Simulation summary

According to SevenNet-0 (machine-learned potential), Cr3Ni3C2N2 (Cm) has a maximum zone-centre vibrational frequency of the computational cell of 640.3 cm^-1. According to r²SCAN, MnFeCo4Ni4 (Pmm2) (remark: doubtful) has a maximum zone-centre vibrational frequency of the computational cell of 295.2 cm^-1 and a mixing energy relative to MnFe5Ni4 and MnCo5Ni4 in the Pmmm structure of 18.42 meV per atom. According to SevenNet-0+D3(BJ) (machine-learned potential), KNaLiAu3P2 (R3m) has a maximum zone-centre vibrational frequency of the computational cell of 367.0 cm^-1. According to PET-OMAD-S (machine-learned potential), CdN6 (C2) has a maximum zone-centre vibrational frequency of the computational cell of 2208 cm^-1. At the PET-OMat-S (machine-learned potential) level, trigonal Cu4NaS2Se2 (P3m1) shows a maximum zone-centre vibrational frequency of the computational cell of 323.8 cm^-1. According to PET-OMAD-S (machine-learned potential), Zr4Ru3Rh (Amm2) has a maximum zone-centre vibrational frequency of the computational cell of 242.5 cm^-1. At the SevenNet-l3i5+D3(BJ) (machine-learned potential) level, tetragonal AgAuCs10O4Te2 (I4/mmm) shows a maximum zone-centre vibrational frequency of the computational cell of 554.6 cm^-1 and a mixing energy relative to Cs5AgO2Te and Cs5AuO2Te in the P4/mmm structure of 0.434 meV per atom. According to MACE-MPA-0 (machine-learned potential), orthorhombic Ni3RhTa2 (Amm2) has a maximum zone-centre vibrational frequency of the computational cell of 204.3 cm^-1. According to MACE-MPA-0 (machine-learned potential), Pb4TeSO10 (Cm) has a maximum zone-centre vibrational frequency of the computational cell of 995.7 cm^-1 and a mixing energy relative to Pb2SO5 and Pb2TeO5 in the C2/m structure of 14.21 meV per atom. At the PET-OMAD-S (machine-learned potential) level, orthorhombic C16Ca7Mg (Fmmm) shows a maximum zone-centre vibrational frequency of the computational cell of 1934 cm^-1. According to GGA-PBEsol, monoclinic Ge3PbSTe3 (Cm) has a maximum zone-centre vibrational frequency of the computational cell of 188.3 cm^-1. At the rigid-ion Morse (force field) level, rhombohedral BaCa3O12Ti2Zr2 (R3m) shows a maximum zone-centre vibrational frequency of the computational cell of 1025 cm^-1. At the MACE-MPA-0 (machine-learned potential) level, tetragonal CsK3N8V4 (P-4m2) shows a maximum zone-centre vibrational frequency of the computational cell of 996.7 cm^-1. At the BEEF-vdW level, Cs2NaLiTeSe (I212121) (remark: doubtful: the result may have an error that comes from the set-up or the analysis) shows a maximum zone-centre vibrational frequency of the computational cell of 390.4 cm^-1. At the EAM (force field) level, Mo2W2Pd7Pt (Pmm2) shows a maximum zone-centre vibrational frequency of the computational cell of 193.7 cm^-1 and a mixing energy relative to MoWPt4 and MoWPd4 in the Pmmn structure of -4.130 meV per atom. According to CHGNet 0.3.0 (machine-learned potential), tetragonal BiLuO4 (I4_1/a) has a maximum zone-centre vibrational frequency of the computational cell of 708.5 cm^-1. At the PET-OMat-S (machine-learned potential) level, orthorhombic Mg2Pb8SSe4Te5 (Amm2) shows a maximum zone-centre vibrational frequency of the computational cell of 274.5 cm^-1. At the r²SCAN level, Rh8CoNi (P2/m) (remark: doubtful) shows a maximum zone-centre vibrational frequency of the computational cell of 266.1 cm^-1 and a mixing energy relative to Rh4Co and Rh4Ni in the R-3m structure of -4.030 meV per atom. According to GGA-PBEsol, MgZnSSe (Pm) has a maximum zone-centre vibrational frequency of the computational cell of 354.2 cm^-1 and a mixing energy relative to Zn2SSe and Mg2SSe in the Pmn21 structure of 15.40 meV per atom. At the EAM (force field) level, Zr5NiPt2 (P-4m2) shows a maximum zone-centre vibrational frequency of the computational cell of 313.4 cm^-1. At the MACE-MPA-0 (machine-learned potential) level, monoclinic GeMg4O8Sn (Cm) shows a maximum zone-centre vibrational frequency of the computational cell of 667.1 cm^-1. According to MACE-MPA-0 (machine-learned potential), orthorhombic BaO4Sn2Sr (Pmm2) has a maximum zone-centre vibrational frequency of the computational cell of 633.4 cm^-1 and a mixing energy relative to SrSnO2 and BaSnO2 in the Pmmn structure of 17.45 meV per atom. According to MACE-MPA-0 (machine-learned potential), Mn2CuCoSe4 (P-42m) has a maximum zone-centre vibrational frequency of the computational cell of 209.3 cm^-1 and a mixing energy relative to Cu3CoSe4 and Mn3CoSe4 in the P-43m structure of -30.20 meV per atom. According to PET-OMat-S (machine-learned potential), Ni2Cu2AlIn2 (Amm2) has a maximum zone-centre vibrational frequency of the computational cell of 258.0 cm^-1. At the MACE-MPA-0 (machine-learned potential) level, monoclinic GeO12Si3Zn4 (Cm) shows a maximum zone-centre vibrational frequency of the computational cell of 1026 cm^-1. According to SevenNet-l3i5 (machine-learned potential), monoclinic GeMg2O6Sn3 (Cm) has a maximum zone-centre vibrational frequency of the computational cell of 540.5 cm^-1. According to GGA-PBEsol, orthorhombic AgCl2I2LiTl2 (Pmm2) has a maximum zone-centre vibrational frequency of the computational cell of 288.5 cm^-1. At the SevenNet-l3i5 (machine-learned potential) level, Cs2Fe2I5Br (Cm) shows a maximum zone-centre vibrational frequency of the computational cell of 241.8 cm^-1. According to PET-MAD-S 1.6 (machine-learned potential), orthorhombic AgInSTe (I2_12_12_1) has a maximum zone-centre vibrational frequency of the computational cell of 286.8 cm^-1 and a mixing energy relative to AgInTe2 and AgInS2 in the I-42d structure of 24.40 meV per atom. At the MACE-MPA-0 (machine-learned potential) level, monoclinic CoCr2CuO8 (C2/m) shows a maximum zone-centre vibrational frequency of the computational cell of 857.9 cm^-1. At the SevenNet-l3i5 (machine-learned potential) level, monoclinic CaGaLaS4 (P2_1/m) shows a maximum zone-centre vibrational frequency of the computational cell of 368.3 cm^-1. At the rigid-ion Morse (force field) level, monoclinic Ge2O16Si4SnZr (Cm) shows a maximum zone-centre vibrational frequency of the computational cell of 979.9 cm^-1 and a mixing energy relative to SnGeSi2O8 and ZrGeSi2O8 in the Pm structure of -4.494 meV per atom.